Calculated properties

untwisted double-layer MoSe2 with staggered AbA BcB stacking order (2 GPa out-of-plane compression, bottom-to-top site notation, anions capitalized) was studied in HSE06 on r²SCAN+rVV10 geometries (remark: not checked against measurements), where its theoretical energy band gap equals 1.5 eV.